First-principles data

regular Si-Si bond near the SiO₂/Si₀.₅Ge₀.₅(001) interface with Si₀.₅Ge₀.₅ strained to Si, 1.6 Å into the Si0.5Ge0.5 from interface 1, total charge 0, reaction: Si-Si + HCl → Si-Cl + H-Si | r²SCAN+rVV10 (remark: one path at one site in one model; more than one step, with one saddle converged; not checked against measurements) | TS energy referenced to the separated reactants, neutral site and gas-phase HCl 1.54 eV